CrB-type PdZr, relaxed using the r2SCAN functional, a the shortest axis and b the longest by LAK (remark: the lattice has imaginary phonons at 295 K in one or more functionals) -> ballistic conductance per area (across the (111) plane) 0.445 ×10¹⁵ S/m²
orthorhombic nickel monosilicide (NiSi) [Pmmn, No. 59], cell chosen so that a < b by DFT-PBEsol (remark: not checked against measurements) -> ballistic conductance per area (across the (111) plane) 0.562 ×10¹⁵ S/m², ballistic conductance per area (mean over all planes) 0.575 ×10¹⁵ S/m²
orthorhombic tantalum boride Ta₅B₆ [Cmmm, No. 65], relaxed using the r2SCAN functional, a the shortest axis and b the longest by r2SCAN+SOC -> ballistic conductance per area (across the (001) plane) 0.535 ×10¹⁵ S/m², ballistic conductance per area (across the (100) plane) 0.575 ×10¹⁵ S/m², ballistic conductance per area (across the (010) plane) 0.530 ×10¹⁵ S/m², ballistic conductance per area (across the (110) plane) 0.577 ×10¹⁵ S/m², ballistic conductance per area (across the (101) plane) 0.548 ×10¹⁵ S/m², ballistic conductance per area (across the (011) plane) 0.535 ×10¹⁵ S/m²
LuIrSi [Pnma], r2SCAN structure, axes b < a < c by LAK -> ballistic conductance per area (across the (111) plane) 0.240 ×10¹⁵ S/m²
YPd [Cmcm] by RPBE (remark: not checked against measurements) -> ballistic conductance per area (across the (001) plane) 0.722 ×10¹⁵ S/m², ballistic conductance per area (across the (100) plane) 0.532 ×10¹⁵ S/m², ballistic conductance per area (across the (010) plane) 0.402 ×10¹⁵ S/m², ballistic conductance per area (across the (110) plane) 0.539 ×10¹⁵ S/m², ballistic conductance per area (across the (101) plane) 0.662 ×10¹⁵ S/m², ballistic conductance per area (across the (011) plane) 0.680 ×10¹⁵ S/m²
NbPt3 [Pmmn], r2SCAN structure, axes a < c < b by DFT-PBEsol -> ballistic conductance per area (across the (001) plane) 0.329 ×10¹⁵ S/m², ballistic conductance per area (across the (100) plane) 0.559 ×10¹⁵ S/m², ballistic conductance per area (across the (010) plane) 0.574 ×10¹⁵ S/m², ballistic conductance per area (across the (110) plane) 0.568 ×10¹⁵ S/m², ballistic conductance per area (across the (101) plane) 0.487 ×10¹⁵ S/m², ballistic conductance per area (across the (011) plane) 0.475 ×10¹⁵ S/m²
orthorhombic K-Hg compound KHg₂ [Imma, No. 74], structure optimized with r2SCAN, axes chosen so that c > b > a by DFT-r2SCAN -> ballistic conductance per area (across the (001) plane) 0.371 ×10¹⁵ S/m², ballistic conductance per area (across the (100) plane) 0.412 ×10¹⁵ S/m², ballistic conductance per area (across the (010) plane) 0.458 ×10¹⁵ S/m², ballistic conductance per area (across the (110) plane) 0.424 ×10¹⁵ S/m², ballistic conductance per area (across the (101) plane) 0.396 ×10¹⁵ S/m², ballistic conductance per area (across the (011) plane) 0.401 ×10¹⁵ S/m²
B2 Mg₀.₅Hg₀.₅, r²SCAN geometry by DFT-PBEsol -> ballistic conductance per area (across the (001) plane) 0.917 ×10¹⁵ S/m², ballistic conductance per area (across the (110) plane) 0.974 ×10¹⁵ S/m², ballistic conductance per area (across the (111) plane) 1.01 ×10¹⁵ S/m²
hexagonal Ca-Pt compound CaPt₅ [P6/mmm, No. 191], r²SCAN geometry by DFT-PBEsol -> ballistic conductance per area (across the (0001) plane) 0.722 ×10¹⁵ S/m², ballistic conductance per area (across the (10-10) plane) 0.521 ×10¹⁵ S/m², ballistic conductance per area (across the (11-20) plane) 0.531 ×10¹⁵ S/m², ballistic conductance per area (across the (10-11) plane) 0.710 ×10¹⁵ S/m²
hexagonal Zr-Pt compound Zr₅Pt₃ [P6₃/mcm, No. 193], r²SCAN geometry by DFT-PBEsol -> ballistic conductance per area (across the (0001) plane) 0.644 ×10¹⁵ S/m², ballistic conductance per area (across the (10-10) plane) 0.339 ×10¹⁵ S/m², ballistic conductance per area (across the (11-20) plane) 0.344 ×10¹⁵ S/m², ballistic conductance per area (across the (10-11) plane) 0.580 ×10¹⁵ S/m²
Ba7Al4Ge9 [Fmm2], r2SCAN structure, axes c < a < b by DFT-r2SCAN -> ballistic conductance per area (across the (111) plane) 0.145 ×10¹⁵ S/m²
cubic Sc-Pd compound Sc₂Pd [Fd3̄m, No. 227], r²SCAN geometry by LAK (remark: it has a gap, or nearly one, in some functional, so may be no metal) -> ballistic conductance per area (across the (001) plane) 0.183 ×10¹⁵ S/m², ballistic conductance per area (across the (110) plane) 0.179 ×10¹⁵ S/m², ballistic conductance per area (across the (111) plane) 0.183 ×10¹⁵ S/m²
tetragonal hafnium germanide Hf₂Ge [I4/mcm, No. 140], r²SCAN geometry by DFT-PBEsol -> ballistic conductance per area (across the (001) plane) 0.565 ×10¹⁵ S/m², ballistic conductance per area (across the (100) plane) 0.285 ×10¹⁵ S/m², ballistic conductance per area (across the (110) plane) 0.287 ×10¹⁵ S/m², ballistic conductance per area (across the (101) plane) 0.495 ×10¹⁵ S/m², ballistic conductance per area (across the (111) plane) 0.453 ×10¹⁵ S/m²
orthorhombic hafnium molybdenum germanide HfMoGe [Pnma, No. 62], structure optimized with r2SCAN, axes chosen so that c > a > b by DFT-HSE06 -> ballistic conductance per area (across the (111) plane) 0.280 ×10¹⁵ S/m²
C49 titanium disilicide, relaxed using the r2SCAN functional, a the shortest axis and b the longest by DFT-r2SCAN -> ballistic conductance per area (across the (001) plane) 0.375 ×10¹⁵ S/m², ballistic conductance per area (across the (100) plane) 0.362 ×10¹⁵ S/m², ballistic conductance per area (across the (010) plane) 0.218 ×10¹⁵ S/m², ballistic conductance per area (across the (110) plane) 0.356 ×10¹⁵ S/m², ballistic conductance per area (across the (101) plane) 0.379 ×10¹⁵ S/m², ballistic conductance per area (across the (011) plane) 0.368 ×10¹⁵ S/m²
LuPt2Si [Pnma], r2SCAN structure, axes c < b < a by LAK -> ballistic conductance per area (across the (111) plane) 0.345 ×10¹⁵ S/m²
Rh2P [Fm-3m] by TASK (remark: not checked against measurements) -> ballistic conductance per area (across the (001) plane) 0.800 ×10¹⁵ S/m², ballistic conductance per area (across the (110) plane) 0.769 ×10¹⁵ S/m², ballistic conductance per area (across the (111) plane) 0.780 ×10¹⁵ S/m², ballistic conductance per area (mean over all planes) 0.780 ×10¹⁵ S/m²
orthorhombic sodium silicide NaSi₆ [Cmcm, No. 63], structure optimized with r2SCAN, axes chosen so that c > b > a by DFT-PBEsol -> ballistic conductance per area (across the (001) plane) 0.279 ×10¹⁵ S/m², ballistic conductance per area (across the (100) plane) 0.449 ×10¹⁵ S/m², ballistic conductance per area (across the (010) plane) 0.172 ×10¹⁵ S/m², ballistic conductance per area (across the (110) plane) 0.428 ×10¹⁵ S/m², ballistic conductance per area (across the (101) plane) 0.440 ×10¹⁵ S/m², ballistic conductance per area (across the (011) plane) 0.214 ×10¹⁵ S/m²
orthorhombic Zr-Ir compound ZrIr [Cmcm, No. 63], relaxed using the r2SCAN functional, a the shortest axis and b the longest by DFT-r2SCAN -> ballistic conductance per area (across the (001) plane) 0.357 ×10¹⁵ S/m², ballistic conductance per area (across the (100) plane) 0.613 ×10¹⁵ S/m², ballistic conductance per area (across the (010) plane) 0.210 ×10¹⁵ S/m², ballistic conductance per area (across the (110) plane) 0.606 ×10¹⁵ S/m², ballistic conductance per area (across the (101) plane) 0.552 ×10¹⁵ S/m², ballistic conductance per area (across the (011) plane) 0.351 ×10¹⁵ S/m²
δ-Ga₃Ni₅, crystal structure from r2SCAN, cell edges c, a, b in order of increasing length by LAK -> ballistic conductance per area (across the (001) plane) 0.580 ×10¹⁵ S/m², ballistic conductance per area (across the (100) plane) 0.643 ×10¹⁵ S/m², ballistic conductance per area (across the (010) plane) 0.466 ×10¹⁵ S/m², ballistic conductance per area (across the (110) plane) 0.561 ×10¹⁵ S/m², ballistic conductance per area (across the (101) plane) 0.586 ×10¹⁵ S/m², ballistic conductance per area (across the (011) plane) 0.570 ×10¹⁵ S/m²
tetragonal lanthanum osmium germanide LaOsGe₃ [I4mm, No. 107], r²SCAN geometry by r2SCAN+SOC -> ballistic conductance per area (across the (001) plane) 0.462 ×10¹⁵ S/m², ballistic conductance per area (across the (100) plane) 0.302 ×10¹⁵ S/m², ballistic conductance per area (across the (110) plane) 0.294 ×10¹⁵ S/m², ballistic conductance per area (across the (101) plane) 0.345 ×10¹⁵ S/m², ballistic conductance per area (across the (111) plane) 0.320 ×10¹⁵ S/m²
hexagonal Ca-Ga compound CaGa₂ [P6₃/mmc, No. 194], r²SCAN geometry by DFT-r2SCAN -> ballistic conductance per area (across the (0001) plane) 0.0642 ×10¹⁵ S/m², ballistic conductance per area (across the (10-10) plane) 0.100 ×10¹⁵ S/m², ballistic conductance per area (across the (11-20) plane) 0.101 ×10¹⁵ S/m², ballistic conductance per area (across the (10-11) plane) 0.0938 ×10¹⁵ S/m²
cubic lithium copper germanide LiCu₂Ge [Fm3̄m, No. 225], r²SCAN geometry by DFT-HSE06 -> ballistic conductance per area (across the (001) plane) 0.802 ×10¹⁵ S/m², ballistic conductance per area (across the (110) plane) 0.785 ×10¹⁵ S/m², ballistic conductance per area (across the (111) plane) 0.804 ×10¹⁵ S/m²
B2 LuMg [Pm3̄m, No. 221], r²SCAN geometry by DFT-r2SCAN -> ballistic conductance per area (across the (001) plane) 0.656 ×10¹⁵ S/m², ballistic conductance per area (across the (110) plane) 0.707 ×10¹⁵ S/m², ballistic conductance per area (across the (111) plane) 0.685 ×10¹⁵ S/m²